| Compound | System | Theory | Remark | Adsorbate-induced vacuum level shift relative to the adsorbate-free surface [eV] |
|---|---|---|---|---|
| dehydrated a-SiO<sub>2</sub> surface carrying free OH groups (1.4 per nm²) alongside strained, exposed Si atoms | reacted HfF4 (split into F2Hf (on O) and 2 × F (on Si)), coverage = 0.69/nm2 | r2SCAN on r2SCAN+rVV10 geometries | one small patch, and a learned potential made the glass; the surface is metastable, as it has a lower form; other products may be lower | 0.28 |
| amorphous Al2O3 with 7.2 OH per nm² | intact adsorbed SiBr4, coverage 0.90 per nm² | r2SCAN on r2SCAN+rVV10 geometries | one small patch, and a learned potential made the glass; the surface is metastable, as it has a lower form; at best metastable, as a reacted form is lower | 1.02 |
| bare monoclinic HfO2(-111) | intact adsorbed PH3, coverage 0.76 per nm² | r2SCAN on r2SCAN+rVV10 geometries | - | -0.50 |